Calculated properties

We ran hybrid DFT (HSE06) on Gd4FeO4Se4 (C2/m, #12) and found that its theoretical minimum vertical gap between the valence and conduction bands is 0.37 eV. We ran DFT (r2SCAN) on YIn(BO3)2 (R-3, #148) and found that its bulk modulus B is 160 GPa. When LiAuSe (Fddd, #70) is calculated with DFT (r2SCAN), the n(Au 5d) per atom summed over filled states is 9.6, the centroid of the occupied Au 5d PDOS (E_VBM = 0) is -3.06 eV, the n(Se 4p) per atom summed over filled states is 4.9 and the centroid of the occupied Se 4p PDOS (E_VBM = 0) is -2.74 eV. When VW5Mo6 (Immm, #71) is calculated with DFT (r2SCAN), the density of states at the Fermi level is 0.44 per eV per atom. We ran DFT (r2SCAN) on Rh3Ir4 (I4/mmm, #139) and found that its mean atoms-in-molecules (AIM) charge on Rh is 0.05 e and its mean atoms-in-molecules (AIM) charge on Ir is -0.04 e. When Na3LaTi2Nb2O12 (C2, #5) is calculated with DFT (r2SCAN), the n(La 5d) per atom summed over filled states is 1.1, the centroid of the occupied La 5d PDOS (E_VBM = 0) is -2.83 eV, the n(La 4f) per atom summed over filled states is 0.2, the centroid of the occupied La 4f PDOS (E_VBM = 0) is -1.73 eV, the n(Ti 3d) per atom summed over filled states is 2.0 and the centroid of the occupied Ti 3d PDOS (E_VBM = 0) is -3.17 eV. We ran DFT (r2SCAN) on Ti3Cr2Si3 (P6_3/mcm, #193) (remark: metallic, and in good metals electrons carry most of the heat) and found that its bulk-to-shear modulus ratio is 1.46, its longitudinal elastic wave velocity (vl) is 7.48 km s⁻¹, its shear sound velocity is 4.48 km s⁻¹, its Debye-averaged speed of sound is 4.95 km s⁻¹, its θD is 617 K and its minimum lattice contribution to the thermal conductivity is 1.6 W/(m·K). We ran r2SCAN+rVV10 on KNa2DyCl6 (R3, #146) and found that its splitting of the top two valence bands is 0.00 eV. We ran DFT (r2SCAN) on PdAu5In2 (Pbam, #55) and found that its bulk modulus B is 135 GPa. When EuBS3O12 (C2/c, #15) is calculated with DFT (r2SCAN), the bulk modulus B is 50 GPa. When La8Ge3SbTe4 (R-3m) is calculated with r2SCAN+rVV10, the occupied Te 5s band center relative to the Fermi level is -11.63 eV, the n(Te 5p) per atom summed over filled states is 4.5 and the occupied Te 5p band center relative to the Fermi level is -3.38 eV. When Rb3Ce2US6 (C2/m) is calculated with r2SCAN+rVV10 shifted to the HSE06 gap, the theoretical E_onset − Eg is 0.00 eV, the direct absorption onset at α = 10 μm⁻¹ is 1.39 eV, the 589 nm absorption coefficient due to k-conserving transitions is 7.1 per μm and the ideal solar cell efficiency η (thickness L = 0.5 μm, direct absorption) is 32.3 %. We ran r2SCAN+rVV10 on CsRbSiOSeS (C2/m, #12) and found that its mean Cs Bader volume is 39.0 Å^3, its mean Rb Bader volume is 30.6 Å^3, its mean Si Bader volume is 5.0 Å^3, its mean O Bader volume is 19.3 Å^3, its mean Se Bader volume is 46.1 Å^3 and its mean S Bader volume is 37.9 Å^3. We ran DFT (r2SCAN) on Mg2Pt2In (Immm, #71) and found that its theoretical energy gap including spin-orbit interaction is 0.00 eV. We ran DFT (r2SCAN) on Sb-121 Moessbauer spectrometry of LaTaRh2Sb2 (Pmn2_1, #31) and found that its average Mössbauer isomer shift (IS) referenced to InSb is 1.88 mm/s. When Zr3Tc2Au (P4/mmm) is calculated with DFT (r2SCAN), the zz component of the Tc electric-field-gradient tensor in its principal axis system is 4.78 ×10²¹ V/m², the electric field gradient asymmetry η at the technetium nucleus is 0.00, the Tc NQCC (absolute value) is 14.9 MHz and the max. NQR freq. (Tc) is 2.49 MHz. We ran DFT (r2SCAN) on HfZrCu2Ga2 (P-6m2, #187) and found that its n(Ga 4s) per atom summed over filled states is 1.2, its occupied Ga 4s band center relative to the Fermi level is -6.92 eV, its n(Ga 4p) per atom summed over filled states is 2.6 and its occupied Ga 4p band center relative to the Fermi level is -2.73 eV. We ran r2SCAN+rVV10 on Rb2ZrSeS2 (Cmcm) and found that its centroid of the occupied S 3p PDOS (E_VBM = 0) is -1.99 eV. We ran DFT (r2SCAN) on NaLiSe (Pnma, #62) and found that its shear modulus μ is 23.4 GPa, its elastic modulus is 56.9 GPa, its ν is 0.22, its density is 3.09 g/cc, its B is 33.2 GPa and its universal anisotropy is 0.17. When Y8As3PSe3 (R-3m, #166) is calculated with r2SCAN+rVV10, the bulk modulus B is 77 GPa. When magnesium hexafluorostannate (R-3, #148) is calculated with DFT (r2SCAN), the elastic modulus c11 is 53.6 GPa, the elastic modulus c12 is -19.6 GPa, the elastic modulus c13 is 21.6 GPa, the elastic modulus c33 is 88.2 GPa, the elastic modulus c44 is 47.8 GPa and the elastic modulus c14 is -21.6 GPa. We ran DFT (r2SCAN) on K2UZrO6 (Fm-3m, #225) and found that its convex hull distance ΔE_hull is 0.0 meV atom⁻¹, its cohesive energy per atom is 6.11 eV/atom, its density is 5.68 g/cc and its SOC-corrected formation energy is -3.151 eV/atom. We ran DFT (r2SCAN) on Mg2NiGa (P6_3/mmc, #194) and found that its shear modulus μ is 48.1 GPa, its elastic modulus is 119 GPa, its ν is 0.24, its density is 4.45 g/cc, its B is 72.3 GPa and its universal anisotropy is 0.33. When niobium trisulphide (P2_1/c, #14) is calculated with r2SCAN + SOC, the magnitude of the valence-band spin splitting is 0.00 meV, the valence-band spin-splitting constant is 0.00 eV Å, the conduction-band spin splitting is 0.00 meV and the linear spin-splitting coefficient of the conduction band is 0.00 eV Å. When CrPaSi2O8 (I-4m2, #119) is calculated with r2SCAN+U, the convex hull distance ΔE_hull is 205 meV atom⁻¹, the density is 5.71 g/cc and the SOC-corrected formation energy is -3.016 eV/atom. We ran DFT (r2SCAN) on Ta2Cr3Ge (P63/mmc) and found that its imaginary dielectric function ε2 (interband only) at 0.5 eV is 70, its imaginary dielectric function ε2 (interband only) at 0.75 eV is 46, its imaginary dielectric function ε2 (interband only) at 1 eV is 46, its imaginary dielectric function ε2 (interband only) at 1.25 eV is 47, its imaginary dielectric function ε2 (interband only) at 1.5 eV is 40 and its imaginary dielectric function ε2 (interband only) at 2 eV is 33. We ran DFT (r2SCAN) on CaEuRh2In4 (Amm2, #38) and found that its n(Eu 5d) per atom summed over filled states is 1.7, its occupied Eu 5d band center relative to the Fermi level is -2.89 eV, its n(Eu 4f) per atom summed over filled states is 6.8, its occupied Eu 4f band center relative to the Fermi level is -0.36 eV, its n(Rh 4d) per atom summed over filled states is 8.6 and its occupied Rh 4d band center relative to the Fermi level is -2.08 eV. When Sc4Ru3Ag (R-3m, #166) is calculated with DFT (r2SCAN), the real relative permittivity (n² − k²) at 633 nm is -0.53 and the imaginary dielectric function ε2(633 nm) is 13. When Na3Y3US8 (R-3m, #166) is calculated with DFT (r2SCAN), the enthalpy of formation is -2.1 eV/atom. When LaZn2InAl (I-4m2, #119) is calculated with DFT (r2SCAN), the minimum Zn–Zn interatomic distance is 2.43 Å, the shortest Zn–Al bond length is 2.69 Å, the shortest Zn–In bond length is 2.69 Å and the shortest La–Zn bond length is 3.30 Å. When (C4H4N2)(C2I2F4) (P-1, #2) is calculated with r2SCAN + SOC, the band gap Eg including spin-orbit coupling (r2SCAN) is 3.33 eV. We ran r2SCAN+rVV10 on AcMg3P3 (R-3, #148) and found that its mean atoms-in-molecules (AIM) charge on Ac is 1.89 e, its mean atoms-in-molecules (AIM) charge on Mg is 1.61 e and its mean atoms-in-molecules (AIM) charge on P is -2.24 e.